Within r²SCAN+D3(BJ), C12H12Br2Cl2AuN2 [P-1] ([100] axis strained uniaxially by -1.2%) is found to have an electronic density of states near the Fermi level (within about 0.4 eV) of 0.091 states/eV per atom.

NiCu2In3 [P3m1] was studied in v2-sregTM, where its calculated energy band gap equals 0.0 eV.

TiNi4Al5 [P4/mmm] (+2% biaxial strain in (001), no Poisson relaxation) was studied in LDA, where its calculated energy band gap equals 0.0 eV.

Pb2CdSnSe2S2 [Pm] (-0.8% biaxial strain in the (100) plane) was studied in r²SCAN, where its E_strain equals 0.791 meV atom⁻¹ and its mean in-plane stress σ_∥ (positive = tensile) equals -0.616 GPa.

Within G0W0+BSE, Tl2RbAsF6 [Fm-3m] (on the lattice of Cs2RbAsF6) is found to have a median optical excitation energy of 7.238 eV.

Within r²SCAN, Al4B3P3As4 [R3m] ([0001] axis strained uniaxially by -0.75%) is found to have an average volume per atom of 18 Å³ per atom.

Within rVV10, C6H7FO3 [P1] (at 1 GPa) (remark: doubtful) is found to have a hole conductivity effective mass (directional harmonic mean) of 5.337 m_e.

Within MACE-MPA-0 (machine-learned potential), Ba2LuWO6 [P4/mmm] ([100] axis strained uniaxially by +2%) is found to have an E_strain of 3.430 meV atom⁻¹ and a uniaxial stress (+ tensile, − compressive) of 3.489 GPa.

Within RS-DDH, C6H8N2O2 [P21/c] (+2.4% biaxial strain in the (001) plane) is found to have a calculated lowest direct band-gap energy E_dir of 4.579 eV.

Nb3V3RhGa [R3] was studied in r²SCAN, where its average volume per atom equals 15 Å³ per atom.

Sn4SbAs2 [P1] was studied in HSE12s, where its calculated energy band gap equals 0.0 eV.

Within GGA-PBEsol, NpCo2 [Fd-3m] (under biaxial strain of +2.25% in the (001) plane) is found to have a total magnetic moment per atom of 0.7 μ_B/atom.

Within GGA-PBEsol, ZnIn3AsTe4 [P1] (ordered, space group P1, 44% unlike pairs) is found to have an electron band mass of 0.06 m_e.

K3NaAg2SbBi [Pm] (ordered, space group Pm, 48% unlike pairs) was studied in r²SCAN, where its average volume per atom equals 33 Å³ per atom.

Within GGA-PBEsol, TiCoGe [P-62m] (+1.6% [0001] uniaxial strain, lateral dimensions fixed) is found to have a total magnetic moment per atom of 0.0 μ_B/atom.

Within mBJ, SrAl2SnO6 [R32] is found to have an electron band mass of 0.42 m_e.